First-principles data

compound & space group & system & method & remark & result \\
\hline
PtPdGeSi (010) surface & P2$_1$/m & film thickness 5.4 Å & DFT-LDA & - & average DOS within approximately ±0.2 eV of the Fermi level 0.452 states/eV per atom \\
MoRuNi (100) surface & C2/m & film thickness 9.3 Å & DFT (PBEsol) & - & average DOS within approximately ±0.2 eV of the Fermi level 1.028 states/eV per atom \\
GeSiC & Imm2 & (010) surface, 6.9 Å film & DFT (PBEsol) & - & average DOS within approximately ±0.2 eV of the Fermi level 0.165 states/eV per atom \\
TaN & P$\bar{6}$2m & - & DFT (PBEsol) & - & average DOS within approximately ±0.2 eV of the Fermi level 0.100 states/eV per atom \\
PtNiSi2 & Pmn21 & (010) surface, 10.8 Å film & r2SCAN meta-GGA & - & average DOS within approximately ±0.2 eV of the Fermi level 0.300 states/eV per atom \\
TiSi2-type TiGe$_2$ & - & - & vdW-DF-cx & - & average DOS within approximately ±0.2 eV of the Fermi level 0.357 states/eV per atom \\
D03-ordered Fe$_3$Al (110) surface & - & film thickness 8.1 Å & DFT (PBE) & - & average DOS within approximately ±0.2 eV of the Fermi level 1.003 states/eV per atom; spin polarization P close to the Fermi level -42.52 %; largest local magnetic moment (spin contribution) 2.461 μ_B \\
rock-salt HfN (110) surface & - & film thickness 9.6 Å & DFT (PBEsol) & doubtful & average DOS within approximately ±0.2 eV of the Fermi level 0.383 states/eV per atom \\
WTiO$_4$ (010) surface & Cmmm & film thickness 13.7 Å & optB88-vdW & - & average DOS within approximately ±0.2 eV of the Fermi level 0.717 states/eV per atom \\
Mn3Ir & P63/mmc & (0001) surface, 6.0 Å film & DFT (PBE) & doubtful & average DOS within approximately ±0.2 eV of the Fermi level 1.691 states/eV per atom \\
MoReS$_4$ & Pm & - & optB86b-vdW & - & average DOS within approximately ±0.2 eV of the Fermi level 0.468 states/eV per atom \\
hexagonal diamond Sn & P63/mmc & - & rSCAN & doubtful & average DOS within approximately ±0.2 eV of the Fermi level 0.022 states/eV per atom \\
hcp Ni (10$\bar{1}$0) surface & P6$_3$/mmc & film thickness 4.2 Å & vdW-DF-cx & - & average DOS within approximately ±0.2 eV of the Fermi level 2.019 states/eV per atom; spin polarization P close to the Fermi level -82.00 %; largest local magnetic moment (spin contribution) 0.691 μ_B \\
Ni$_2$GaSb & Pmn2$_1$ & - & DFT (PBE) & - & average DOS within approximately ±0.2 eV of the Fermi level 0.319 states/eV per atom \\
TiNbO$_4$ (100) surface & I$\bar{4}$m2 & film thickness 5.9 Å & DFT (PBEsol) & - & average DOS within approximately ±0.2 eV of the Fermi level 0.377 states/eV per atom; spin polarization P close to the Fermi level 7.91 %; largest local magnetic moment (spin contribution) 0.062 μ_B \\
AgInSn & P3m1 & (11-20) surface, 8.5 Å film & DFT (PBEsol) & - & average DOS within approximately ±0.2 eV of the Fermi level 0.520 states/eV per atom \\